Calculated properties

Within LAK on r2SCAN geometries, a Zn atom (bonded to 4 O; 2.94 Å from the defect) at an O vacancy holding one H (charge -1; as H on metal; the missing O was bonded to 3 In and 1 Zn; nearest metals Zn at 1.8 Å, In at 1.8 Å, In at 2.2 Å, Zn at 2.9 Å and In at 3.2 Å) in amorphous In-Zn-O with In:Zn = 2:1 (remark: such values missed their lab check; a learned potential made the glass; it may ionize in a larger cell; metals trap two of the electrons, and in HSE06 such forms are almost never as stable as charge +1) is found to have a zinc-67 quadrupolar coupling C_Q of 22.0 MHz.
Within HSE06 on r2SCAN geometries, a Zn atom (bonded to 4 O at 1.89 to 2.08 Å) in amorphous In-Zn oxide (In:Zn = 1:3) (defect-free, quenched sample 2) (remark: such values missed their lab check; a learned potential made the glass) is found to have a zinc-67 quadrupolar coupling C_Q of -26.1 MHz.
Within r2SCAN meta-GGA, a Zn atom (bonded to 4 O; 3.74 Å from the defect) at an O vacancy (charge 0; the missing O was bonded to 1 In, 1 Ga and 2 Zn; nearest metals Ga at 1.6 Å, Zn at 1.9 Å, Zn at 2.5 Å, In at 2.5 Å and Ga at 3.5 Å) in a-InGaZnO₄ model prepared by cooling at 3 K/ps (remark: such values missed their lab check; a learned potential made the glass) is found to have a zinc-67 quadrupolar coupling C_Q of 26.9 MHz and an asymmetry parameter of the nuclear quadrupole interaction of 0.78.
A Zn atom (bonded to 4 O; 3.19 Å from the defect) at interstitial H (charge -1; as H on metal; nearest metals Ga at 1.6 Å, Ga at 2.4 Å, In at 2.4 Å, Zn at 2.5 Å and Zn at 3.2 Å) in amorphous In-Ga-Zn-O (In:Ga:Zn = 1:1:2) was studied in LAK on r2SCAN geometries (remark: such values missed their lab check; a learned potential made the glass; usually not the lowest form at this charge), where its zinc-67 quadrupolar coupling C_Q equals 21.9 MHz.
A Zn atom (bonded to 4 O; 3.65 Å from the defect) at interstitial H (charge +1; as a hydroxyl; nearest metals In at 2.3 Å, In at 2.6 Å, In at 2.7 Å, In at 2.7 Å and Ga at 3.0 Å) in amorphous In-Ga-Zn-O (In:Ga:Zn = 2:2:1) was studied in r2SCAN meta-GGA (remark: such values missed their lab check; a learned potential made the glass; includes a lasting rearrangement of the glass), where its zinc-67 quadrupolar coupling C_Q equals 28.8 MHz and its asymmetry parameter of the nuclear quadrupole interaction equals 0.54.
A Zn atom (bonded to 5 O; to 4 O without the defect; 2.64 Å from the defect) at interstitial H (charge -1; as a hydroxyl; nearest metals In at 2.5 Å, Zn at 2.6 Å, In at 2.7 Å, In at 2.7 Å and In at 3.0 Å) in amorphous In-Ga-Zn-O (In:Ga:Zn = 4:1:1) was studied in LAK on r2SCAN geometries (remark: such values missed their lab check; a learned potential made the glass; it may ionize in a larger cell; metals trap two of the electrons, and in HSE06 such forms are almost never as stable as charge +1), where its zinc-67 quadrupolar coupling C_Q equals -24.0 MHz.
A Zn atom (bonded to 4 O at 1.87 to 2.30 Å) in amorphous In-Zn-O with In:Zn = 1:1 (pristine structure from quench run 3) was studied in r2SCAN with semicore states (remark: such values missed their lab check; a learned potential made the glass; the sign means little, as η is near 1), where its zinc-67 quadrupolar coupling C_Q equals 42.8 MHz.
A Zn atom (bonded to 4 O at 1.90 to 2.06 Å) in amorphous In-Ga-Zn-O (In:Ga:Zn = 2:1:2) (pristine structure from quench run 4) was studied in r2SCAN with semicore states (remark: such values missed their lab check; a learned potential made the glass), where its zinc-67 quadrupolar coupling C_Q equals 20.9 MHz.
Within HSE06 on r2SCAN geometries, a Zn atom (bonded to 5 O; 3.90 Å from the defect) at interstitial H (charge -1; as H on metal; nearest metals Zn at 1.6 Å, Zn at 1.7 Å, In at 2.9 Å, In at 3.1 Å and Zn at 3.3 Å) in amorphous In-Ga-Zn-O (In:Ga:Zn = 2:1:3) (remark: such values missed their lab check; a learned potential made the glass; usually not the lowest form at this charge) is found to have a zinc-67 quadrupolar coupling C_Q of 19.8 MHz.
A Zn atom (neighbours O at 1.89, 1.90 and 1.90 Å; nearest metal Zn at 3.01 Å; 2.31 Å from the defect) at an O vacancy (charge +2; the missing O was bonded to 1 In and 3 Zn; nearest metals Zn at 2.0 Å, Zn at 2.3 Å, In at 2.4 Å, Zn at 2.6 Å and Zn at 3.3 Å) in amorphous In-Ga-Zn-O (In:Ga:Zn = 1:1:4) was studied in LAK on r2SCAN geometries (remark: such values missed their lab check; a learned potential made the glass), where its zinc-67 quadrupolar coupling C_Q equals 54.7 MHz and its asymmetry parameter of the nuclear quadrupole interaction equals 0.23.
A Zn atom (bonded to 4 O; 2.90 Å from the defect) at an O vacancy holding one H (charge +1; as H on metal; the missing O was bonded to 1 In, 1 Ga and 2 Zn; nearest metals Ga at 1.7 Å, In at 2.2 Å, Zn at 2.9 Å, Zn at 3.0 Å and Zn at 3.0 Å) in amorphous In-Ga-Zn-O (In:Ga:Zn = 3:1:2) was studied in HSE06 on r2SCAN geometries (remark: such values missed their lab check; a learned potential made the glass; includes a lasting rearrangement of the glass), where its zinc-67 quadrupolar coupling C_Q equals 15.0 MHz.
A Zn atom (bonded to 4 O at 1.92 to 2.00 Å) in amorphous In-Ga-Zn oxide (In:Ga:Zn = 3:1:1) (defect-free, quenched sample 2) was studied in LAK on r2SCAN geometries (remark: such values missed their lab check; a learned potential made the glass), where its zinc-67 quadrupolar coupling C_Q equals -15.7 MHz.